DFT results

anatase (TiO$_{2}$), point defect $\mathrm{Zn_{i}}$, in the lowest form on its migration path
functional: DFT (r2SCAN)
remark: not checked against measurements
ΔV$_{rel}$ (q = +2, E$_{F}$ = E$_{V}$): 8.0 Å^3
relaxation volume of the defect with charge +2, electron chemical potential at the CBM: 6.9 Å^3

wurtzite BeO (P63mc), B on Be's site next to a vacancy of Be, in its lowest form at each charge
functional: DFT (r2SCAN)
remark: not checked against measurements
relaxation volume in charge state 0: -0.7 Å^3
strain derivative of the formation energy in charge state 0 under tensile biaxial strain in the (001) plane: -12 meV/%
strain derivative of the defect formation energy for uniaxial stress along [100] (tensile strain positive), charge state 0, minimum over defect orientations: -9 meV/%
strain sensitivity of the defect formation energy under [100] uniaxial tensile stress, signed maximum over orientations (q = 0): -2 meV/%

wurtzite GaN (P63mc), As on N's site next to Zn on Ga's site, in its lowest form at each charge
functional: DD-r2SCAN
remark: not checked against measurements
relaxation volume in charge state 0: 16.9 Å^3
strain derivative of the formation energy in charge state 0 under tensile biaxial strain in the (001) plane: -291 meV/%
strain derivative of the defect formation energy for uniaxial stress along [100] (tensile strain positive), charge state 0, minimum over defect orientations: -140 meV/%
strain sensitivity of the defect formation energy under [100] uniaxial tensile stress, signed maximum over orientations (q = 0): -77 meV/%

rutile GeO2 (P42/mnm), Al on Ge's site next to Sb on Ge's site, in its lowest form at each charge
functional: DFT (r2SCAN)
remark: not checked against measurements
relaxation volume in charge state 0: 5.7 Å^3
strain derivative of the formation energy in charge state 0 under tensile biaxial strain in the (001) plane: -90 meV/%
dE_f/dε (uniaxial stress ∥ [100], tensile ε > 0, q = 0): -24 meV/%

4H-SiC (P6$_{3}$mc), $\mathrm{B_{Si}}$-$\mathrm{Be_{Si}}$ complex, in its lowest form at each charge
functional: DFT (r2SCAN)
remark: not checked against measurements
relaxation volume in charge state 0: -6.0 Å^3
strain derivative of the formation energy in charge state 0 under tensile biaxial strain in the (001) plane: 207 meV/%
strain derivative of the defect formation energy for uniaxial stress along [100] (tensile strain positive), charge state 0, minimum over defect orientations: 50 meV/%
strain sensitivity of the defect formation energy under [100] uniaxial tensile stress, signed maximum over orientations (q = 0): 122 meV/%

zinc-blende GaP (F-43m), Mo on Ga's site, in its lowest form at each charge
functional: DFT (r2SCAN)
remark: not checked against measurements
ΔV$_{rel}$ (q = +1, E$_{F}$ = E$_{V}$): 4.7 Å^3
relaxation volume of the defect with charge +1, electron chemical potential at the CBM: 1.6 Å^3
strain derivative of the defect formation energy, dE_f/dε, for biaxial tension in the (001) plane, q = +1, E$_{F}$ at the VBM: -29 meV/%
formation energy change per unit tensile strain under [110] uniaxial stress, q = +1, E$_{F}$ at the valence band maximum: -14 meV/%

cuprite (Cu$_{2}$O), point defect $\mathrm{Na_{Cu}}$, in its lowest form at each charge
functional: hybrid DFT (HSE06)
remark: not checked against measurements
relaxation volume in charge state 0: 7.6 Å^3
strain derivative of the formation energy in charge state 0 under tensile biaxial strain in the (001) plane: -16 meV/%
strain derivative of the defect formation energy for uniaxial stress along [110] (tensile strain positive), charge state 0, minimum over defect orientations: -16 meV/%
strain sensitivity of the defect formation energy under [110] uniaxial tensile stress, signed maximum over orientations (q = 0): 5 meV/%

zinc-blende AlAs (F-43m), Te on As's site next to interstitial H, in its lowest form at each charge
functional: DD-r2SCAN
remark: not checked against measurements
relaxation volume in charge state 0: 12.3 Å^3
strain derivative of the formation energy in charge state 0 under tensile biaxial strain in the (001) plane: -63 meV/%
dE_f/dε (uniaxial stress ∥ [110], tensile ε > 0, q = 0): -31 meV/%